MoSnMg2Se6 (P2_1/m) by r²SCAN+rVV10 => ΔH_f -0.86 eV atom⁻¹